Simulation summary

C49-TiSi2 on ZnTe(110) by r2SCAN with HSE06 band edges (remark: this method failed a lab check: a barrier's change between two contacts on one III–V crystal; this method failed a lab check: a barrier's change between two nitrides or other such compounds on Si or Ge) → n-type Schottky barrier 1.17 eV, p-type Schottky barrier 0.789 eV
cubic ScSb(100)/orthorhombic Sr$_2$Ge(001) interface by r2SCAN+rVV10 → minimum interfacial distance 2.85 angstrom, interface dipole 1.75 eV
hexagonal Hf$_3$SiC$_2$ (P6$_3$/mmc, hexagonal), compare: mixture by PBEsol against the same mixture relaxed again → formation energy with respect to competing phases (PBEsol) 37 meV per atom
tetragonal TaO$_2$(100)/hexagonal WS$_2$(0001) interface by r2SCAN+rVV10 (remark: this method failed a lab check: work of separation) → separation work 0.282 J/m2
Cr (Pm-3n) by r2SCAN+rVV10 → W$_{ad}$ on Zn(0001) (r²SCAN+rVV10) 3.86 J/m2, W$_{ad}$/W$_{coh}$ with Zn(0001) (r²SCAN+rVV10) 3.24
orthorhombic Ba$_3$ReN$_4$F (Pnma, orthorhombic), non-spin-polarized by r2SCAN+rVV10 → calculated lowest direct bandgap 2.66 eV
Fm-3m NaF(100) on P4/nmm SrHCl(001) by r2SCAN+rVV10 with HSE06 band edges → ΔE$_v$ (film relative to the substrate) -2.32 eV, ΔE$_c$ (film relative to the substrate) 1.48 eV
cubic CaS(100)/1:2 ordered perovskite Ba$_3$MgNb$_2$O$_9$(01-11) by r2SCAN+rVV10 with HSE06 band edges → ΔE$_v$ (film relative to the substrate) 1.91 eV, ΔE$_c$ (film relative to the substrate) 1.05 eV
body-centered tetragonal In(110)/α-B$_6$O(01-12) interface by r2SCAN+rVV10 → minimum interfacial distance 2.26 angstrom, interface dipole -0.734 eV
single-layer MoSSe (Se side down)/In(101) interface by r2SCAN+rVV10 with HSE06 band edges (remark: this method failed a lab check: a barrier's change between two contacts, against spectra) → n-type Schottky barrier 0.539 eV, p-type Schottky barrier 1.41 eV
monoclinic Pt$_3$Si(11-1)/cubic CaS(100) interface by r2SCAN+rVV10 (remark: this method failed a lab check: work of separation) → separation work 1.23 J/m2
hexagonal Ta$_5$N$_6$(0001)/trigonal CaSb$_2$O$_6$(11-20), fit 3 by r2SCAN+rVV10 with HSE06 band edges (remark: this method failed a lab check: a barrier's change between two metals on one substrate) → n-type Schottky barrier 0.0171 eV, p-type Schottky barrier 4.79 eV